Computed values

With SevenNet-l3i5 (machine-learned potential), we obtain for a neutral aluminum vacancy defect (next to 2 As and 2 P) in ordered Ga0.5Al0.5P0.25As0.75 (Cm, No. 8) (32-atom cell, from the pure elements) an energy of formation of 3.0 eV.

With PET-OMat-S (machine-learned potential), we obtain for neutral antisite selenium on the bromine sublattice (site 1 of 2) in Tl2SeBr6 (I4/m, No. 87) (36-atom cell, from the pure elements) an energy of formation of 1.4 eV.

Calculations on a neutral oxygen vacancy defect (next to 1 V) in VRuMo2O10 (P4, No. 75) (28-atom cell, from the pure elements) with DFT (PBEsol) yield an energy of formation of 3.2 eV.

Calculations on neutral antisite tellurium on the sulfur sublattice (site 2 of 2) in Hf3S2SeTe3 (Cm, No. 8) (27-atom cell, from the pure elements) with r2SCAN+D3(BJ) yield an energy of formation of 1.3 eV.

Calculations on a neutral N vacancy in Sc2NS (P63/mmc) (32-atom cell, from the pure elements) with PET-OMat-S (machine-learned potential) yield an energy of formation of 4.5 eV.

Calculations on neutral antisite molybdenum on the nickel sublattice in MoNiAu2 (P4mm, No. 99) (32-atom cell, from the pure elements) with r2SCAN meta-GGA (remark: doubtful: the cells may differ in a second way, such as a distortion that only some of them made, so their differences needn't come from the stated change) yield an energy of formation of 0.4 eV.

Calculations on a neutral Pd-on-Pt antisite in Fe4PtPd3 (Pmma) (32-atom cell, from the pure elements) with r2SCAN meta-GGA (remark: doubtful: it includes the strain energy of another functional's geometry) yield an energy of formation of 0.4 eV.

With r2SCAN meta-GGA, we obtain for a neutral Mg-on-Ni antisite in MgTiNi (P4/nmm) (24-atom cell, from the pure elements) an energy of formation of 1.4 eV.